{"compound": "ordered TiGe0.5Si1.5", "space_group": "P2", "system": "Ga_Ge defect (site 1 of 2), sublattice concentration 1/6", "method": "r2SCAN", "lattice parameter along the a axis [Å]": 4.838, "cell parameter along the b axis [Å]": 8.329, "c-axis length [Å]": 4.934, "avg. dopant–NN distance (10 neighbors) [Å]": 2.705, "per-atom volume change ΔV/V0 [%]": 0.149}
{"compound": "Hf2Au intermetallic", "space_group": "I4/mmm", "system": "Nb_Hf defect, 10% Nb doping", "method": "PBE", "lattice parameter along the a axis [Å]": 3.245, "c-axis length [Å]": 11.65, "avg. dopant–NN distance (12 neighbors) [Å]": 3.084, "per-atom volume change ΔV/V0 [%]": -0.963}
{"compound": "lithium copper oxide LiCuO", "space_group": "I4/mmm", "system": "Cd_Li defect, sublattice concentration 1/12", "method": "PBE", "lattice parameter along the a axis [Å]": 8.554, "c-axis length [Å]": 3.904, "avg. dopant–NN distance (4 neighbors) [Å]": 2.725, "per-atom volume change ΔV/V0 [%]": 1.813}
{"compound": "TaMoCo6 intermetallic", "space_group": "P4/mmm", "method": "PBE", "lattice parameter along the a axis [Å]": 3.611, "c-axis length [Å]": 7.218}
{"compound": "Pt2Ga3 intermetallic", "space_group": "P-3m1", "method": "PBEsol", "lattice parameter along the a axis [Å]": 4.251, "c-axis length [Å]": 5.223, "measured": "a = 4.22, c = 5.17 Å (D5_13)"}
{"compound": "hafnium niobium nitride HfNbN2", "space_group": "P-6m2", "method": "r2SCAN", "lattice parameter along the a axis [Å]": 3.042, "c-axis length [Å]": 5.545, "mass density [g/cm³]": 11.19, "average nearest-neighbour interatomic distance [Å]": 2.226, "average distance d_avg from Hf to the 6 nearest atoms [Å]": 2.261}
{"compound": "Rh2Sn intermetallic", "space_group": "Pnma", "system": "Al_Sn defect, sublattice concentration 1/8", "method": "PBEsol", "lattice parameter along the a axis [Å]": 5.479, "cell parameter along the b axis [Å]": 4.180, "c-axis length [Å]": 7.985, "avg. dopant–NN distance (10 neighbors) [Å]": 2.661, "per-atom volume change ΔV/V0 [%]": -1.619}
{"compound": "PtSeTe", "space_group": "P3m1", "method": "PBE+D3(BJ)", "lattice parameter along the a axis [Å]": 3.924, "c-axis length [Å]": 4.896}